formula  space group  method  result
LaPd5Sb2  Immm, No. 71  r2SCAN  interband ε2 (0.5 eV) 79; interband ε2 (0.75 eV) 47; interband ε2 (1 eV) 36; interband ε2 (1.25 eV) 27; interband ε2 (1.5 eV) 18; interband ε2 (2 eV) 13
Hf6C3ON2  C2/m, No. 12  r2SCAN  interband ε2 (3 eV) 3.6; interband ε2 (5 eV) 6.0
Sc6Ir5Cu  Cmmm, No. 65  r2SCAN  interband ε2 (3 eV) 7.0; interband ε2 (5 eV) 17
Ru2CrGe  P4/mmm  r2SCAN  interband ε2 (0.5 eV) 18; interband ε2 (0.75 eV) 28; interband ε2 (1 eV) 29; interband ε2 (1.25 eV) 37; interband ε2 (1.5 eV) 38; interband ε2 (2 eV) 29
ZrCu2Cd  Fm-3m, No. 225  r2SCAN  interband ε2 (0.5 eV) 23; interband ε2 (0.75 eV) 34; interband ε2 (1 eV) 30; interband ε2 (1.25 eV) 24; interband ε2 (1.5 eV) 19; interband ε2 (2 eV) 9.6
Ca4Cd3In  I4/mmm, No. 139  r2SCAN  interband ε2 (0.5 eV) 57; interband ε2 (0.75 eV) 18; interband ε2 (1 eV) 8.9; interband ε2 (1.25 eV) 5.9; interband ε2 (1.5 eV) 5.2; interband ε2 (2 eV) 9.1
YAgZnAl  F-43m, No. 216  r2SCAN  interband ε2 (0.5 eV) 2.0; interband ε2 (0.75 eV) 4.9; interband ε2 (1 eV) 6.6; interband ε2 (1.25 eV) 9.6; interband ε2 (1.5 eV) 16; interband ε2 (2 eV) 35
ZrCuZn  Immm, No. 71  r2SCAN  interband ε2 (0.5 eV) 41; interband ε2 (0.75 eV) 36; interband ε2 (1 eV) 34; interband ε2 (1.25 eV) 34; interband ε2 (1.5 eV) 37; interband ε2 (2 eV) 33
D019 CeAl3  -  r2SCAN  interband ε2 (0.5 eV) 53; interband ε2 (0.75 eV) 43; interband ε2 (1 eV) 46; interband ε2 (1.25 eV) 39; interband ε2 (1.5 eV) 33; interband ε2 (2 eV) 23
ScCoC2  P4/nmm, No. 129  r2SCAN  interband ε2 (0.5 eV) 27; interband ε2 (0.75 eV) 41; interband ε2 (1 eV) 30; interband ε2 (1.25 eV) 32; interband ε2 (1.5 eV) 29; interband ε2 (2 eV) 18
CeTl2Sn  P4/mmm  r2SCAN  interband ε2 (3 eV) 11; interband ε2 (5 eV) 5.9
Sc6SbS4  Cmcm, No. 63  r2SCAN  interband ε2 (0.5 eV) 79; interband ε2 (0.75 eV) 49; interband ε2 (1 eV) 32; interband ε2 (1.25 eV) 27; interband ε2 (1.5 eV) 20; interband ε2 (2 eV) 7.6
MgZr3N  Pmmm, No. 47  r2SCAN  interband ε2 (3 eV) 12; interband ε2 (5 eV) 6.6
LaRuPdGe2  I-4m2  r2SCAN  interband ε2 (3 eV) 12; interband ε2 (5 eV) 9.8
CaLa2N  R-3m  r2SCAN+rVV10  interband ε2 (3 eV) 3.5; interband ε2 (5 eV) 4.8
Y6Mg5Ga  Cmmm, No. 65  r2SCAN  interband ε2 (3 eV) 12; interband ε2 (5 eV) 5.3
Sc10PdAg3  P6_3/mmc, No. 194  r2SCAN  interband ε2 (0.5 eV) 58; interband ε2 (0.75 eV) 49; interband ε2 (1 eV) 36; interband ε2 (1.25 eV) 28; interband ε2 (1.5 eV) 28; interband ε2 (2 eV) 19
V2IrAl  F-43m, No. 216  r2SCAN  interband ε2 (3 eV) 24; interband ε2 (5 eV) 9.9
BaNi4As3  P4/mmm, No. 123  r2SCAN  interband ε2 (3 eV) 6.5; interband ε2 (5 eV) 6.4
LaGaSi  I4_1md, No. 109  r2SCAN  interband ε2 (3 eV) 15; interband ε2 (5 eV) 9.2
Rh6Ga5  Immm, No. 71  r2SCAN  interband ε2 (0.5 eV) 24; interband ε2 (0.75 eV) 20; interband ε2 (1 eV) 18; interband ε2 (1.25 eV) 15; interband ε2 (1.5 eV) 16; interband ε2 (2 eV) 16
ZrNiIn5  P4/mmm, No. 123  r2SCAN  interband ε2 (3 eV) 17; interband ε2 (5 eV) 9.6
IrPt2Zn4  Cmmm, No. 65  r2SCAN  interband ε2 (0.5 eV) 67; interband ε2 (0.75 eV) 42; interband ε2 (1 eV) 41; interband ε2 (1.25 eV) 37; interband ε2 (1.5 eV) 26; interband ε2 (2 eV) 20
In3GaBi2  Pmc2_1, No. 26  r2SCAN+rVV10  interband ε2 (3 eV) 14; interband ε2 (5 eV) 3.1